{"compound": "RuNbO4", "space_group": "Cmmm", "method": "r²SCAN", "bulk elastic modulus [GPa]": 246}
{"compound": "BiIn4Te3", "space_group": "R-3m", "method": "r²SCAN+rVV10", "bulk elastic modulus [GPa]": 49}
{"compound": "HfTi2Sn", "space_group": "Cmcm", "method": "r²SCAN", "bulk elastic modulus [GPa]": 112}
{"compound": "V3CrC", "space_group": "C2/m", "method": "r²SCAN", "bulk elastic modulus [GPa]": 183}